First-principles data

Q: What does mBJ give for LuInO3 (lutetium indium oxide) (space group R-3, No. 148)?
A: The calculated bandgap energy is 4.47 eV.

Task: estimate the HSE06@PBE result for Ga2SeS (space group P63mc) (-2% uniaxial strain along [1-100]).
Answer: calculated bandgap energy 1.88 eV

Task: estimate the DFT (r2SCAN) result for Zn2SnGeO6 (space group R3, No. 146) (+0.75% (0001) biaxial strain).
Answer: calculated bandgap energy 2.42 eV

Task: estimate the PW91 result for a two-dimensional structure of ScSbSe2Te (in-plane ε_xx = ε_yy = +0.5%).
Answer: calculated bandgap energy 1.12 eV

Task: estimate the DFT-LDA result for intermetallic KCu4In6 (space group P-6m2, No. 187) (fixed KAu4In6 cell).
Answer: calculated bandgap energy 0.00 eV

Q: What does DFT (PBE) give for Ta2WGe6 (tantalum tungsten germanide) (space group C222, No. 21) (-4.5% [100] uniaxial strain, lateral dimensions fixed)?
A: The calculated bandgap energy is 0.00 eV.

Q: What does HSE06@PBE give for WMo3Se2Te6 (space group P3m1, No. 156) (remark: doubtful: the step to a band edge, which was taken from another method's bands, may not hold here)?
A: The calculated bandgap energy is 1.02 eV.

Task: estimate the DFT (r2SCAN) result for Al2B3N3P2 (space group Cm) (at 5 GPa).
Answer: calculated bandgap energy 1.01 eV